First-principles data

## (112̄0) Ga₂LaSi₂ surface [P3̄m1, trigonal], thickness t = 12.8 Å
r²SCAN results
E_surf: 0.91 J m⁻²

## (100) Ga₂Zn₂Sc surface [I4/mmm, tetragonal], thickness t = 7.8 Å
HISS results
remark: doubtful: it includes the strain energy of another functional's geometry
E_surf: 1.40 J m⁻²

## (101) Ru₂LaSb₂ surface [I4/mmm, tetragonal], thickness t = 4.1 Å
MACE-MPA-0 (machine-learned potential) results
E_surf: 1.10 J m⁻²

## germanium ditelluride (GeTe₂) [I4̄2d, tetragonal], (110) surface plane, thickness t = 10.3 Å
SCAN results
remark: doubtful: it includes the strain energy of another functional's geometry
E_surf: 0.38 J m⁻²

## (100) CaRb₂Cl₂I₂ surface [I4/mmm, tetragonal], thickness t = 8.0 Å
r2SCAN+SOC results
remark: doubtful: it includes the strain energy of another functional's geometry
E_surf: 0.22 J m⁻²

## SnGeTe2 [Fdd2], (100) surface, 6.5 Å film
MACE-MPA-0 (machine-learned potential) results
E_surf: 0.35 J m⁻²

## (100) AlCu₂Zr₅ surface [I4/mmm, tetragonal], thickness t = 6.4 Å
GGA-PBEsol results
E_surf: 1.81 J m⁻²

## (010) ordered Ta₀.₅Nb₁.₅C surface [Pmn2₁, orthorhombic], thickness t = 10.9 Å
r²SCAN results
E_surf: 3.35 J m⁻²

## (100) ordered MgSe₀.₈Te₀.₂ surface [I4̄m2, tetragonal], thickness t = 4.3 Å
HSE06 results
E_surf: 0.38 J m⁻²

## (110) Sc₅As₄Se surface [I4/m, tetragonal], thickness t = 12.1 Å
HSE06 results
remark: doubtful: it includes the strain energy of another functional's geometry
E_surf: 1.20 J m⁻²

## (001) CrCoP₂ surface [P2₁/m, monoclinic], thickness t = 17.3 Å
HSE03 results
remark: doubtful: it includes the strain energy of another functional's geometry
E_surf: 2.16 J m⁻²

## (110) MgCa₂Ba surface [P4/mmm, tetragonal], thickness t = 11.1 Å
GGA-PBEsol results
E_surf: 0.46 J m⁻²

## (0001) Pd₂PtFe₉ surface [P3̄m1, trigonal], thickness t = 19.1 Å
GGA-PBEsol results
E_surf: 2.21 J m⁻²

## (101̄0) ZrTl₂F₆ surface [P3̄m1, trigonal], thickness t = 10.5 Å
r²SCAN results
E_surf: 0.15 J m⁻²

## Mg2Ga2Al3 [C2/m], (100) surface, 9.4 Å film
HSE06 results
remark: doubtful: it includes the strain energy of another functional's geometry
E_surf: 0.72 J m⁻²

## Hf5Se4 [I4/m], (110) surface, 7.3 Å film
GGA-PBEsol results
E_surf: 0.68 J m⁻²